The (11-20) surface of NaDySe2 (space group R-3m) (4.1 Å film) was studied in SCAN+rVV10, where its VBM depth below vacuum equals 5.66 eV. Within SevenNet-l3i5 (machine-learned potential), the (100) surface of tetragonal SmZn₂Al₂ (space group I4/mmm) (8.3 Å thick layer) (remark: not the ground state) is found to have a surface formation energy of 1.00 J/m2. CoNi5 (space group P4/mmm) was studied in HSE12, where its magnetic moment equals 0.97 μ_B/atom. Within DFT (r2SCAN), tetragonal Sc₂TiInO (space group P4/mmm) is found to have a density of states within about 0.4 eV of the Fermi energy of 0.666 states/eV per atom, a degree of spin polarisation around EF of 9.23 % and a maximum local spin moment of 0.733 μB. Within DFT (r2SCAN), the (010) surface of monoclinic AgZnInSe₃ (space group Cm) (8.3 Å thick layer) is found to have a surface formation energy of 0.33 J/m2. tetragonal Sc₂NiIn₈ (space group P4/mmm) was studied in HISS, where its density of states within about 0.4 eV of the Fermi energy equals 0.308 states/eV per atom. Within DFT (r2SCAN), tetragonal TaMo₂MnRu₂ (space group I4/mmm) is found to have a density ρ of 11.98 g/cm^3, a ⟨dNN⟩ of 2.621 angstrom, a unit-cell parameter a of 4.162 angstrom, a c of 20.17 angstrom, an average nearest-neighbor distance around Ta (CN = 14) of 2.803 angstrom and an average nearest-neighbor distance around Mo (CN = 14) of 2.876 angstrom. Within SOGGA, the (010) surface of TiCo6Al5 (space group Cmmm) (6.0 Å film) is found to have an electron work function of 4.89 eV. Within DFT (r2SCAN), V4CrIr5 (space group P4/mmm) is found to have a density of states within about 0.2 eV of the Fermi energy of 1.001 states/eV per atom. cubic Fe₄Si₃Ge (space group Im-3m) was studied in MACE-MPA-0 (machine-learned potential), where its K0 equals 310 GPa. Within DFT (PBEsol), the (110) surface of tetragonal ScAg₂Zn (space group P4mm) (11.7 Å thick layer) is found to have a density of states within about 0.2 eV of the Fermi energy of 0.602 states/eV per atom. monoclinic Cs₃IrF₆ (space group C2/m) was studied in optB88-vdW, where its calculated electronic band gap equals 2.55 eV. Within DFT (PBEsol), a rhodium dopant on an iridium site in tetragonal MoIrCo₂ (space group P4/mmm) (1 out of 8) is found to have a density of states within about 0.4 eV of the Fermi energy of 1.000 states/eV per atom, a degree of spin polarisation around EF of 2.76 %, a total magnetization of the cell of 4.864 μB and a maximum local spin moment of 0.375 μB. Within PET-OMAD-S (machine-learned potential), Ti10Sn7 (space group P-31m) (remark: without LO-TO splitting) is found to have a highest phonon wavenumber at q = 0 (without LO–TO splitting) of 297 cm^-1. A neutral strontium antisite on the barium site in trigonal Ba₂SrAu₆ (space group P-31m) (27 atoms per supercell) was studied in DFT (PBEsol) (remark: doubtful: the average over energy may be far from the value at the Fermi level itself, and can even change the other way), where its density of states within about 0.4 eV of the Fermi energy equals 0.347 states/eV per atom. Within hybrid DFT (HSE06), a neutral native aluminum interstitial in tetragonal LiHg₂AlSe₄ (space group I-4) (40-atom simulation cell, with respect to the elemental phases) (remark: doubtful: it includes the strain energy of another functional's geometry) is found to have an E_form of 1.85 eV.